[DFT (r2SCAN)] Ta at the Σ9 (114)[1-10] symmetric tilt grain boundary in fcc Ir, Ir-site substitution, solute areal density 0.8 nm⁻² (remark: a lower structure may exist): shortest Ta-Ir distance = 2.66 Å, Bader charge of the Ta solute = 1.78 e, expansion normal to the boundary, relative to the clean one = 0.01 Å